{"formula": "lonsdaleite (carbon)", "case": "(10-10) biaxial strain, ε = -3%", "xc": "GW (G0W0@LDA)", "computed E_g^dir [eV]": 6.121, "measured": "unstrained C (diamond, Fd-3m): smallest direct gap = 7.3 eV"}
{"formula": "CuGa5Se8 (copper gallium selenide)", "sg": "F-43m, no. 216", "xc": "DFT-LDA", "E_f [eV atom⁻¹]": -0.45}
{"formula": "Si3P4", "sg": "P63/m, no. 176", "case": "under 3 GPa", "xc": "PET-OMat-S (machine-learned potential)", "volume [Å^3/atom]": 21.0}
{"formula": "ScSnSe2I", "sg": "I-4m2, no. 119", "case": "[001] axis strained uniaxially by +1%", "xc": "DFT-LDA", "volume [Å^3/atom]": 31.8}
{"formula": "InBNAs", "sg": "P3m1", "xc": "GGA-PBE", "bulk elastic modulus [GPa]": 109}
{"formula": "Co-Ni-Al compound CoNiAl2", "sg": "P4/mmm, no. 123", "case": "(100) plane strained biaxially by +2.4%, remaining dimensions unchanged", "xc": "PET-OMAD-S (machine-learned potential)", "elastic strain energy [meV atom⁻¹]": 14.40, "average in-plane stress (σ_xx + σ_yy)/2 (tensile > 0) [GPa]": 7.928}
{"formula": "Au2ZnSiS4", "sg": "I-42m", "xc": "mBJ", "computed E_g^dir [eV]": 1.313}
{"formula": "ThPd2Si2 (thorium palladium silicide)", "sg": "I4/mmm, no. 139", "case": "(001) biaxial strain, ε = +1.6%", "xc": "SevenNet-l3i5 (machine-learned potential)", "elastic strain energy [meV atom⁻¹]": 4.276, "average in-plane stress (σ_xx + σ_yy)/2 (tensile > 0) [GPa]": 2.292}
{"formula": "BaCaHf2O6 (barium calcium hafnium oxide)", "sg": "P4/mmm, no. 123", "xc": "r²SCAN", "volume [Å^3/atom]": 14.1}
{"formula": "tellurium(IV) oxide (TeO2)", "sg": "P42/mnm, no. 136", "xc": "r²SCAN", "remark": "doubtful: it includes the strain energy of another functional's geometry", "ΔE relative to P41212 [meV atom⁻¹]": 313.5}
{"formula": "Zr2TiGeO8", "sg": "Cm, no. 8", "case": "(100) plane strained biaxially by +3%, remaining dimensions unchanged", "xc": "DFT-LDA", "elastic strain energy [meV atom⁻¹]": 23.92, "average in-plane stress (σ_xx + σ_yy)/2 (tensile > 0) [GPa]": 9.257}
{"formula": "BaCaMg4P4 (barium calcium magnesium phosphide)", "sg": "P2/m, no. 10", "xc": "r²SCAN", "cell length a [Å]": 7.305, "b-axis lattice constant [Å]": 4.296, "length of lattice vector c [Å]": 7.455, "density ρ [g cm⁻³]": 2.829, "mean nearest-neighbour distance [Å]": 2.684, "β (conventional cell) [°]": 90.28}
{"formula": "Sn2HfTiO6 (tin hafnium titanium oxide)", "sg": "I4mm, no. 107", "case": "same cell size and shape as Pb2HfTiO6", "xc": "GGA-PBEsol", "mean nearest-neighbour distance [Å]": 2.022, "mean distance between the tin site and the 8 closest atoms [Å]": 2.650}
{"formula": "La2ScAlO6 (lanthanum scandium aluminum oxide)", "sg": "P4/mmm, no. 123", "xc": "GGA-PBE", "remark": "doubtful", "electron band mass [m_e]": 0.73}
{"formula": "Mg5Cu2O7 (magnesium copper oxide)", "sg": "I4/mmm, no. 139", "xc": "SevenNet-0 (machine-learned potential)", "softest optical mode frequency at q = 0 (negative if unstable) [cm^-1]": 84.36}
{"formula": "GaAlP2 (gallium aluminum phosphide)", "sg": "Cm, no. 8", "case": "[010] axis strained uniaxially by -1.5%", "xc": "GGA-PBE", "elastic strain energy [meV atom⁻¹]": 2.002, "applied uniaxial stress (σ > 0 for tension) [GPa]": -1.984}
{"formula": "Na2V4O9", "sg": "C2/m", "xc": "PBE+U", "highest spin magnetic moment among all atomic sites [Bohr magnetons]": 1.090}
{"formula": "Ag-Cu-Al compound AgCuAl2", "sg": "P-6m2, no. 187", "case": "(10-10) biaxial strain, ε = +3%", "xc": "BLYP", "near-Fermi-level density of states (DOS, window half-width ≈ 0.2 eV) [states/eV per atom]": 0.267, "average electron speed at the Fermi level [10⁵ m/s]": 8.711}
{"formula": "SrCaSn2O6 (strontium calcium tin oxide)", "sg": "Fm-3m, no. 225", "xc": "DFT-LDA", "remark": "doubtful: it includes the strain energy of another functional's geometry", "E_f [eV atom⁻¹]": -2.46}
{"formula": "Sc2PBr", "sg": "P4/mmm, no. 123", "case": "under 8 GPa", "xc": "PET-MAD-S 1.6 (machine-learned potential)", "softest optical mode frequency at q = 0 (negative if unstable) [cm^-1]": 87.10}
{"formula": "Li2MnCoP2 (lithium manganese cobalt phosphide)", "sg": "P-4m2, no. 115", "case": "(001) biaxial strain, ε = +1%", "xc": "r2SCAN+rVV10", "computed bandgap [eV]": 0.00}
{"formula": "CdInAlO4 (cadmium indium aluminum oxide)", "sg": "R3m, no. 160", "case": "(11-20) plane strained biaxially by +1.6%, remaining dimensions unchanged", "xc": "MACE-MPA-0+D3(BJ) (machine-learned potential)", "elastic strain energy [meV atom⁻¹]": 6.882, "average in-plane stress (σ_xx + σ_yy)/2 (tensile > 0) [GPa]": 5.339}
{"formula": "Ta2Nb3N5", "sg": "Cm", "case": "+1% biaxial strain in the (001) plane", "xc": "PET-MAD-S 1.6 (machine-learned potential)", "volume [Å^3/atom]": 11.0}
{"formula": "copper tungsten sulfide (Cu2WS4)", "case": "2D sheet, +4% in-plane biaxial strain", "xc": "GGA-PBEsol", "ionization potential (IP) [eV]": 5.77}